- Sr-La-Au compound SrLaAu (Cmcm, No. 63): DFT-r2SCAN states at the Fermi level per eV per atom of its element (Sr 4d) 0.58, states at the Fermi level per eV per atom of its element (La 5d) 1.50, states at the Fermi level per eV per atom of its element (La 4f) 0.10, states at the Fermi level per eV per atom of its element (Au 5d) 0.082
- copper magnesium gallium sulfide Cu2MgGaS4 (I-42m, No. 121): DFT-r2SCAN volume 19.3 Å³ per atom
- strontium indium selenide SrIn2Se4 (Fddd, No. 70): r2SCAN+rVV10 shifted to the HSE06 gap refractive index at 589 nm (along a) 2.91, refractive index at 589 nm (along b) 2.60, refractive index at 589 nm (along c) 2.62
- barium neptunium oxide Ba2NpO5 (C2/c, No. 15): DFT-HSE06 calculated least direct gap 4.11 eV
- C7H6N2 (P2_1, No. 4): r2SCAN+rVV10 bulk over shear modulus 1.68, longitudinal sound speed 4.01 km/s, transverse sound speed 2.31 km/s, mean sound speed 2.56 km/s, Debye temperature 365 K, minimum lattice thermal conductivity 1.1 W/(m K)
- indium antimonide In3Sb (P6_3/mmc, No. 194): r2SCAN+rVV10 electrons per atom (filled shells, In 5s) 1.4, band centre from the Fermi level (filled shells, In 5s) -4.32 eV, electrons per atom (filled shells, In 5p) 1.6, band centre from the Fermi level (filled shells, In 5p) -4.11 eV, electrons per atom (filled shells, Sb 5s) 1.7, band centre from the Fermi level (filled shells, Sb 5s) -8.67 eV
- nickel bismuth arsenide NiBiAs (P2_1/c, No. 14): DFT-r2SCAN calculated band gap with spin-orbit coupling 0.00 eV
- PdVS2 (R3m): DFT-r2SCAN states at the Fermi level 0.50 per eV per atom
- Zr-Nb-Pd compound ZrNbPd (P4/nmm, No. 129): DFT-r2SCAN width of hyperbolic range 0.00 eV, mean interband ε2 from 800 to 2500 nm 44
- FO2V (P1, No. 1): DFT-HSE06 calculated band gap 3.08 eV
- Bi5O7Br (Cmce): r2SCAN+rVV10 electron density of states mass 1.6 m_e, effective density of conduction states at 300 K 5e+19 per cm³, distance to the next conduction band 0.03 eV, hole mass 2.3 m_e, hole density of states mass 3.4 m_e, effective density of valence states at 300 K 1.6e+20 per cm³
- Hf-Ru-Pt compound Hf2RuPt (Cmcm, No. 63): DFT-r2SCAN plasma frequency 3.27 eV, rms Fermi velocity 5.18 ×10⁵ m/s, resistivity times mean free path 25.3 ×10⁻¹⁶ Ω m², lowest plasma frequency 1.74 eV, highest plasma frequency 4.24 eV, resistivity times mean free path along best axis 15.8 ×10⁻¹⁶ Ω m²